DFT results

rock-salt PbSe (space group Fm-3m), -3% uniaxial strain along [111]
functional: GW (G0W0@PBE)
calculated minimum direct band gap: 0.547 eV
measured: unstrained PbSe (rocksalt, Fm-3m): smallest direct gap 0.29 eV (300 K)